First-principles data

Crystal; System; Method; Remark; Si 2p3/2 BE (vs. E_vac of the adsorbate-free surface, one-point calibration to experiment) [eV]; Si 2p3/2 chemical shift referenced to the substrate's own Si 2p3/2 line [eV]
Si(100)-(2×1):F with F–Si–Si–F dimers; "surface Si atom (bonded to 3 Si, and to O of the adsorbate; 1.4 Å below the adsorbate-free surface's top heavy atom) beside reacted AlMe2(OiPr) (turned into C5H13AlFO (with F from the slab, on Si)), coverage 0.85 per nm²"; PBEsol ΔSCF on r²SCAN+rVV10 geometries; "its lab check passed, but had no case like this; other products may be lower"; 106.69; 1.06
α-cristobalite SiO2(101) with 4.9 single silanols per nm²; "Si atom (in a molecule with no bond to the surface; bonded to 4 O) of intact adsorbed Si(OEt)4, coverage 0.61 per nm²"; PBEsol ΔSCF on r²SCAN+rVV10 geometries; its lab check passed, but had no case like this; 108.20; -0.20